Simulation summary

formula & symmetry & system & functional & average volume per atom [Å^3/atom] \\
\hline
CrTa$_5$C$_3$Si$_3$ & Cm & - & PBEsol & 13 \\
SbTe & Fm-3m & - & LDA & 30 \\
HfZr$_2$N$_3$ (hafnium zirconium nitride) & P$\bar{3}$m1 & uniaxial strain ε = +1.5% along [0001] & PBE & 12 \\
SiGe & P$\bar{3}$m1 & - & PBEsol & 21 \\